Simulation summary

With r2SCAN+rVV10, we obtain for Br4Cl4HfZr (P2/c, No. 13) a magnetization M of 0.0 μB per atom. Calculations on La4Rh7Tl6 (Im-3m) with DFT (r2SCAN) yield a magnetization M of 0.0 μB per atom. With r2SCAN+rVV10, we obtain for BaPd (Cmcm, No. 63) a magnetization M of 0.0 μB per atom. With DFT (r2SCAN), we obtain for Li2O2Zn (P42/nmc, No. 137) a magnetization M of 0.0 μB per atom. With r2SCAN+rVV10, we obtain for BaPtZn (P63/mmc, No. 194) a magnetization M of 0.0 μB per atom. With DFT (r2SCAN), we obtain for HfLiMgPd (F-43m, No. 216) a magnetization M of 0.2 μB per atom. With r2SCAN+rVV10, we obtain for AsS4Tl3 (I-43m, No. 217) a magnetization M of 0.0 μB per atom. Calculations on KLiTe (P4/nmm, No. 129) with r2SCAN+rVV10 yield a magnetization M of 0.0 μB per atom. Calculations on KMoNaO4 (Fdd2, No. 43) with DFT (PBEsol) yield a magnetization M of 0.0 μB per atom. With r2SCAN+rVV10, we obtain for Na2HfBr6 (R-3) a magnetization M of 0.0 μB per atom. Calculations on CuAlGeSe4 (I-4) with r2SCAN+rVV10 yield a magnetization M of 0.0 μB per atom. With DFT (r2SCAN), we obtain for B20 AlPd a magnetization M of 0.0 μB per atom. With DFT (PBEsol), we obtain for GeLiRh2 (Fm-3m, No. 225) a magnetization M of 0.0 μB per atom. With DFT (r2SCAN), we obtain for Mg2Sc (Cmmm, No. 65) a magnetization M of 0.0 μB per atom. With DFT (r2SCAN), we obtain for N6ScW3 (P63/mcm, No. 193) a magnetization M of 0.0 μB per atom. With DFT (r2SCAN), we obtain for NaSi2N3 (Cmc21) a magnetization M of 0.0 μB per atom.